harmonic transition-state theory on r2SCAN+rVV10//rev-vdW-DF2 predicts that Si₃H₈* → SiH₃SiH₂* + SiH₃* on CoSi₂(111) with Si termination and a PF₃ precoverage of 1.8 per nm² (surface cell area 1.12 nm²) (remark: the same calculation in rev-vdW-DF2 missed its lab check on clean surfaces' barriers; an adsorbed state may be short-lived) has a log10 of the reverse rate coefficient in s⁻¹ per surface site at 300 °C, for unit coverages of the reacting species of -9.6. harmonic transition-state theory on rev-vdW-DF2 gives the reaction Si2H6* → 2 SiH3* on Co/Si-terminated CoSi(100) precovered with 2.6 acac per nm² (1.56 nm² cell, acac: acetylacetonate) (remark: this method missed its lab check on clean surfaces' barriers; the barrier may be too high, as the path starts above the reactants' lowest state) a log10 of the reverse rate coefficient in s⁻¹ per surface site at 300 °C, for unit coverages of the reacting species of 0.5 and a log10 of the reactive sticking coefficient at 300 °C, neglecting site blocking by the layer of -11.2.